First-principles data

## TiBeB (P-6m2), (11-20) facet, 4.9 Å film
PBEsol results
DOS within ~0.2 eV of EF: 0.677 states/eV per atom

## MnTiAsSb (P3m1), (11-20) surface, 3.7 Å film
PBEsol results
DOS within ~0.2 eV of EF: 0.470 states/eV per atom
electron spin polarization in an energy window around EF: -9.35 %
largest atomic spin magnetic moment: 3.762 μ_B